{"formula": "gas-phase reaction WCl4 → WCl3 + Cl", "xc": "PBE0-D3(BJ)", "r(W-Cl), leaving ligand, reactant geometry [Å]": 2.237, "total WMBO to the leaving ligand": 1.03, "relaxed bond force constant k_relaxed for the bond that dissociates [N/m]": 295, "sum of Bader atomic charges over the leaving ligand in the reactant [e]": -0.50, "vertical electronic dissociation energy (unrelaxed fragments) [kJ/mol]": 413}
{"formula": "gas-phase reaction WF2Cl4 → WF2Cl3 + Cl", "xc": "PBE0-D3(BJ)", "r(W-Cl), leaving ligand, reactant geometry [Å]": 2.277, "total WMBO to the leaving ligand": 0.94, "relaxed bond force constant k_relaxed for the bond that dissociates [N/m]": 243, "sum of Bader atomic charges over the leaving ligand in the reactant [e]": -0.43, "vertical electronic dissociation energy (unrelaxed fragments) [kJ/mol]": 328}